We ran HSE06 hybrid DFT on the (010) surface of SrCaAuAl in Amm2 (8.7 Å film) (remark: doubtful: it includes the strain energy of another functional's geometry) and found that its surface energy is 0.62 J m-2.

We ran r2SCAN+SOC on the (11-20) surface of CaLaPTe in R3m (15.1 Å film) (remark: doubtful: it includes the strain energy of another functional's geometry) and found that its surface energy is 0.94 J m-2.

When the (10-10) surface of Ir-Zn-Ga compound IrZnGa in P-62m (8.2 Å slab) is calculated with HSE06 hybrid DFT (remark: doubtful: it includes the strain energy of another functional's geometry), the surface energy is 1.44 J m-2.

We ran r2SCAN meta-GGA on the (110) surface of ScInZnSe3 in Cmcm (3.7 Å film) and found that its surface energy is 0.54 J m-2.

When the (10-10) surface of Mg-Cu-In compound MgCu₂In in P6₃/mmc (11.3 Å slab) is calculated with r2SCAN+D3(BJ)-ATM, the surface energy is 1.61 J m-2.

We ran HSE06 hybrid DFT on the (101) surface of V8Sn in I4/mmm (11.5 Å film) (remark: doubtful: it includes the strain energy of another functional's geometry) and found that its surface energy is 2.29 J m-2.

We ran PET-OMat-S (machine-learned potential) on the (010) surface of Hf-Pd-Zn compound HfPd₆Zn₅ in Cmmm (18.1 Å slab) and found that its surface energy is 1.13 J m-2.

When the (100) surface of Rh-Cu compound Rh₃Cu in I4/mmm (9.3 Å slab) is calculated with r2SCAN meta-GGA, the surface energy is 2.39 J m-2.

When the (110) surface of Fe-Ni compound FeNi₅ in P4/mmm (6.9 Å slab) is calculated with r2SCAN meta-GGA, the surface energy is 2.52 J m-2.

We ran r2SCAN meta-GGA on the (100) surface of Mg-Hf-Ni compound MgHf₂Ni₂ in P4/mbm (14.4 Å slab) and found that its surface energy is 2.08 J m-2.

We ran HSE06 hybrid DFT on the (100) surface of Ag₂BrCl in Fmm2 (11.2 Å slab) and found that its surface energy is 0.08 J m-2.

We ran mBEEF on the (110) surface of Hf-Pd compound Hf₃Pd₅ in P4/mmm (9.6 Å slab) (remark: doubtful: it includes the strain energy of another functional's geometry) and found that its surface energy is 1.50 J m-2.

When the (100) surface of NbPt in Pmma (4.6 Å film) is calculated with HSE06 hybrid DFT (remark: doubtful: it includes the strain energy of another functional's geometry), the surface energy is 2.29 J m-2.

When the (001) surface of Pd8Ga2Ge in Immm (11.4 Å film) is calculated with r2SCAN meta-GGA, the surface energy is 1.55 J m-2.

We ran HISS+SOC on the (001) surface of YAgSnTe₃ (yttrium silver tin telluride) in P2₁/m (9.4 Å slab) (remark: doubtful: it includes the strain energy of another functional's geometry) and found that its surface energy is 0.28 J m-2.

When the (10-10) surface of PPd₆Sb₂ in P-62m (12.0 Å slab) is calculated with HSEsol (remark: doubtful: it includes the strain energy of another functional's geometry), the surface energy is 0.84 J m-2.

We ran BEEF-vdW on the (100) surface of La-Ga-Al compound LaGaAl₃ in I4mm (6.4 Å slab) (remark: doubtful: it includes the strain energy of another functional's geometry) and found that its surface energy is 0.98 J m-2.

We ran r2SCAN+rVV10 on the (100) surface of CdMgSSe in Pmn2₁ (8.3 Å slab) (remark: doubtful: it includes the strain energy of another functional's geometry) and found that its surface energy is 0.54 J m-2.

We ran PET-OMat-S (machine-learned potential) on the (110) surface of Co-Ni compound Co₄Ni₃ in Immm (8.0 Å slab) and found that its surface energy is 2.05 J m-2.

When the (110) surface of SSeSn in F-43m (9.4 Å slab) is calculated with PET-OMat-S+D3(BJ) (machine-learned potential), the surface energy is 0.63 J m-2.

When the (100) surface of NiTi in Pnma (10.2 Å film) is calculated with HSE06 hybrid DFT (remark: doubtful: it includes the strain energy of another functional's geometry), the surface energy is 2.30 J m-2.

We ran r2SCAN meta-GGA on the (100) surface of BaIr2Sn2 in I4/mmm (8.9 Å film) (remark: doubtful: it includes the strain energy of another functional's geometry) and found that its surface energy is 0.92 J m-2.

When the (001) surface of Hf₂CrN₃ (hafnium chromium nitride) in Immm (18.4 Å slab) is calculated with HSEsol (remark: doubtful: it includes the strain energy of another functional's geometry), the surface energy is 3.11 J m-2.

When the (110) surface of Zr-Ti-Fe compound ZrTi₂Fe₃ in P4/mmm (8.4 Å slab) is calculated with EAM (force field), the surface energy is 2.01 J m-2.

We ran vdW-DF3-opt1 on the (100) surface of C₂La₃Si₂ in I4/mmm (9.5 Å slab) and found that its surface energy is 1.40 J m-2.

When the (010) surface of As₃Ga₂In₃P₂ in Cm (8.2 Å slab) is calculated with DFT (PBEsol), the surface energy is 0.61 J m-2.

We ran MACE-MPA-0 (machine-learned potential) on the (11-20) surface of Sc4Ag2ZnGa in R-3m (11.8 Å film) and found that its surface energy is 1.15 J m-2.

When the (11-20) surface of Hf2ZrC2N in P3m1 (9.8 Å film) is calculated with MACE-MPA-0 (machine-learned potential), the surface energy is 2.98 J m-2.

When the (110) surface of antifluorite Li₂O (11.3 Å slab) is calculated with rigid-ion Morse (force field), the surface energy is 0.93 J m-2.

When the (001) surface of Sn₂HgS₃ (tin mercury sulfide) in I4/mmm (17.7 Å slab) is calculated with DFT-LDA (remark: doubtful: it includes the strain energy of another functional's geometry), the surface energy is 0.30 J m-2.

We ran HSE06 hybrid DFT on the (10-10) surface of CaPb2Te3 in P-3m1 (11.8 Å film) and found that its surface energy is 0.44 J m-2.

When the (100) surface of LuMn2Ge2 in I4/mmm (5.8 Å film) is calculated with DFT (PBEsol), the surface energy is 2.04 J m-2.